Simulation summary

With DFT-PBEsol, we obtain for Cs2AgF4 (space group Cmce) a m_spin(Ag) of 0.43 μ_B.